Computed values

substitutional N at the O site in amorphous InGaZnO4 quenched at 270 K/ps, O site originally coordinated by two Zn (2.00, 2.00 Å), one In (2.09 Å) and one Ga (2.26 Å) by HSE06 hybrid DFT (remark: a learned potential made the glass; not checked against measurements, and a related check on crystals missed; a single hole may be bound too weakly; one site in one model) => Ec − ε(−/0) 0.46 eV, ε(−/0) − Ev 1.82 eV
N on O's site in amorphous In-Ga-Zn oxide (In:Ga:Zn = 4:2:3), at an O site originally bonded to Ga at 1.85 Å, In at 2.09 Å, In at 2.14 Å by HSE06 (relaxed in HSE06) (remark: a learned potential made the glass; not checked against measurements, and a related check on crystals missed; the RPA puts such levels lower in energy; one site in one model; includes a lasting rearrangement of the glass) => Ec − ε(−/+) 0.79 eV
O_i defect in amorphous In-Ga-Zn oxide, cation ratio In:Ga:Zn = 5:1:6, at a site where it rests at charge 0 as a peroxide ion, with O bonded to Zn at 2.00 Å, In at 2.18 Å, and O bonded to Zn at 2.05 Å, In at 2.20 Å, In at 2.34 Å by HISS (remark: a learned potential made the glass; not checked against measurements, and a related check on crystals missed; a single hole may be bound too weakly; one site in one model; includes a lasting rearrangement of the glass) => Ec − ε(−/0) 1.00 eV, Ec − ε(2−/−) 1.63 eV, ε(−/0) − Ev 2.11 eV, ε(2−/−) − Ev 1.49 eV
interstitial molecular O2 in amorphous In-Ga-Zn-O with In:Ga:Zn of 3:1:2, at a site beside a void where it rests at charge 0 as a triplet O2 molecule, with O bonded to In at 2.64 Å, and O bonded to In at 2.53 Å, In at 2.59 Å by DD-PBE0 (remark: a learned potential made the glass; not checked against measurements, and a related check on crystals missed; one site in one model) => Ec − ε(2−/0) 1.36 eV, Ec − ε(−/0) 1.45 eV, Ec − ε(2−/−) 1.28 eV